{"compound": "isolated slab of 3 cation layers cleaved from bulk rutile TiO2 (P42/mnm) along the (110) plane", "system": "zero adsorbate coverage", "method": "r²SCAN on r²SCAN+rVV10 geometries", "remark": "not checked against measurements", "surface energy (mean of both faces) [J/m²]": 0.9, "magnitude of the difference between its faces' vacuum levels [eV]": 0.00}
{"compound": "hydroxylated monoclinic-phase HfO2 (-111), OH site density 2.3 per nm² terminal plus 2.3 per nm² bridging", "system": "reaction O-Hf(NEt2)3* + H2O → O-Hf(NEt2)2(OH)* + HNEt2 (co-reactant's ligand exchange; following O-H* + Hf(NEt2)4 → O-Hf(NEt2)3* + HNEt2; the grafted Hf is bonded to two O of the surface), 1.31 nm² supercell", "method": "RPBE//r²SCAN+rVV10", "remark": "not checked against measurements", "adsorption energy before reaction (negative if bound) [eV]": -0.50, "reaction energy (from the separated reactants to the separated products) [eV]": -2.44, "reaction energy (from the separated reactants to the adsorbed products, before desorption) [eV]": -0.08}